{"formula": "EuCd2P2", "sg": "P-3m1", "case": "Cd and Eu on each other's sites, charge: 0", "xc": "DFT-r2SCAN", "antisite pair formation energy (nearby sites) [eV]": 2.24}
{"formula": "TeO2", "sg": "Fdd2", "case": "O vacancy", "xc": "r²SCAN with HSE06 band edges", "remark": "further charges may be stable", "(2+/+) charge transition level above the VBM [eV]": 1.83, "(2+/+) charge transition level below the CBM [eV]": 2.57, "(+/0) charge transition level above the VBM [eV]": 1.87, "(+/0) charge transition level below the CBM [eV]": 2.53}
{"formula": "monoclinic Y(CN2)F", "sg": "#11", "case": "F vacancy defect", "xc": "DFT-HSE06", "(+/0) charge transition level above the VBM [eV]": 3.91, "(+/0) charge transition level below the CBM [eV]": 0.65, "(0/-) charge transition level above the VBM [eV]": 4.10, "(0/-) charge transition level below the CBM [eV]": 0.46}
{"formula": "rhombohedral CdAl4Sb4S", "sg": "#160", "case": "Sb vacancy defect, 3a position with (x, y, z) = (0, 0, 0.95)", "xc": "DFT-HSE06", "remark": "further charges may be stable", "(3+/+) charge transition level above the VBM [eV]": 0.11, "(3+/+) charge transition level below the CBM [eV]": 1.24, "(+/-) charge transition level above the VBM [eV]": 0.73, "(+/-) charge transition level below the CBM [eV]": 0.62}
{"formula": "orthorhombic MgGaMoO4", "sg": "#74", "case": "(0 0 1) face, Mg2O4 termination above Ga, from the bulk band edges", "xc": "r²SCAN+U", "ionisation energy [eV]": 5.70}
{"formula": "MgIn2SnAs4", "sg": "I-42m", "case": "C on As's site, in the growth that favours it most", "xc": "r²SCAN+rVV10 with HSE06 band edges", "defect formation energy at mid-gap [eV]": 2.98}
{"formula": "tetragonal AgCd2AlTe4", "sg": "#121", "case": "Al vacancy defect", "xc": "r²SCAN+rVV10 with HSE06 band edges", "zero-phonon line for electron capture in charge state 0 [eV]": 1.14, "Franck–Condon shift for electron capture at charge 0 [eV]": 1.10, "mean phonon energy Eph for capture of an electron by the 0 charge state [meV]": 12, "lower bound on the electron–phonon coupling strength (Huang–Rhys S) for electron capture at defect charge 0": 91.7, "classical nonradiative multiphonon (NMP) barrier for electron capture in charge state 0 [eV]": 0.00}
{"formula": "hexagonal Ti2ZnN", "sg": "#194", "case": "(10-11) face, half a layer of N termination above Zn", "xc": "DFT-r2SCAN", "outward relaxation of surface N atoms relative to the slab center [Å]": -0.23}